DFT (PBEsol) gives Eu1 Fe4 P12 (Im-3, #204) a density of states within about 0.4 eV of the Fermi level of 0.657 states/eV per atom, a spin polarisation near the Fermi level of 39.46 % and a largest spin moment on one atom of 6.519 μB. DFT (PBEsol) gives a neutral Ir-on-Zn antisite in SrIrCuZn (R3m) (32-atom cell, from the pure elements) a formation energy of 0.28 eV. r²SCAN-L gives a neutral niobium monovacancy (V_Nb) in K3 Nb2 O9 Ti1 (P-3m1, #164) (30-atom cell) a density of states within about 0.4 eV of the Fermi level of 0.386 states/eV per atom. HSE06 hybrid DFT predicts that the (101) surface of NiCuIn4 (P4/mmm) (14.3 Å film) has a theoretical band gap of 0.00 eV. mBEEF gives Mo3 O8 Zn2 (P63mc, #186) (remark: doubtful: it includes the strain energy of another functional's geometry) a formation energy of -1.92 eV/atom. BEEF-vdW predicts that the Co1 Fe4(010) surface (Fmmm, #69) (7.9 Å film) has a work function of 4.94 eV. HSE06 hybrid DFT gives Mn1 Si2 Zr6 (P-62m, #189) a formation energy of -0.29 eV/atom. DFT (PBEsol) gives the B2 C1 S1(110) surface (I-42d, #122) (5.8 Å film) an electron affinity of 4.37 eV. r2SCAN meta-GGA gives the Cr1 Cu8(001) surface (I4/mmm, #139) (3.6 Å film) a density of states within about 0.2 eV of the Fermi level of 0.338 states/eV per atom and a largest spin moment on one atom of 3.912 μB. WC gives Fe2 Ni3 Pd3 (Pmmm, #47) a density of states within about 0.4 eV of the Fermi level of 0.922 states/eV per atom, a spin polarisation near the Fermi level of -60.12 % and a largest spin moment on one atom of 3.023 μB. DFT (PBEsol) gives Ni substituting for Pt (next to 2 Pt, 4 Si, 4 Ti and 2 Zr) in ZrTiPt2Si2 (Pmc21) (1 in 8) (remark: doubtful: the average over energy may be far from the value at the Fermi level itself, and can even change the other way) a density of states within about 0.4 eV of the Fermi level of 0.392 states/eV per atom. HSE06 hybrid DFT predicts that the Ni2 P3 V4(010) surface (Amm2, #38) (15.7 Å film) (remark: doubtful: it includes the strain energy of another functional's geometry) has a surface energy of 2.15 J/m2. r2SCAN meta-GGA gives the Ge3 Ir2 Ti3(10-10) surface (P-62m, #189) (12.2 Å film) a surface energy of 2.11 J/m2. PET-OMat-S (machine-learned potential) gives platinum on the palladium site (Pt_Pd) (next to 6 Cu and 8 Pd) in Cu4 Ga1 Pd7 (P-3m1, #164) (1 in 21) a substitution energy of 0.05 eV. rVV10 gives Se1 Te5 Ti2 W1 (Cm, #8) a density of states within about 0.4 eV of the Fermi level of 0.795 states/eV per atom. r2SCAN meta-GGA predicts that Ni substituting for In (3-fold site) in In3Se4 (R-3m) (1 in 12) (remark: doubtful) has a net spin moment of the cell of 1.748 μB. DFT (PBEsol) predicts that Ca5Hg3 (Fmmm) has a density of states within about 0.4 eV of the Fermi level of 0.892 states/eV per atom. r2SCAN meta-GGA gives a neutral Ca vacancy (20-fold site) in Ca3Ag2Al7 (R-3m) (48-atom cell, from the pure elements) a formation energy of 2.96 eV. DFT (PBEsol) predicts that Pd1 Rh2 Ru1 (R-3m, #166) has a lowest optical phonon at the zone centre (negative if imaginary) of 80.63 cm⁻¹. r²SCAN+SOC gives a neutral Cu vacancy (site 2 of 2) in Ti2RhPtCu2Al2 (P-4m2) (32-atom cell, from the pure elements) a formation energy of 0.41 eV. r2SCAN meta-GGA predicts that Al8 As5 P1 Sb2 (Pm, #6) has a lattice constant a of 9.988 Å, a lattice constant b of 4.086 Å and a lattice constant c of 10.01 Å. r²SCAN+D3(BJ)+SOC predicts that the (110) surface of SrCaAuAl (Amm2) (7.8 Å film) has a work function of 3.09 eV. optPBE-vdW predicts that the (11-20) face of KOsF6 (potassium hexafluoroosmate(V)) (R-3, #148) (7.5 Å film) has a largest spin moment on one atom of 2.194 μB. r2SCAN meta-GGA predicts that the Au4 In1(100) surface (I4/m, #87) (6.6 Å film) has a work function of 4.68 eV.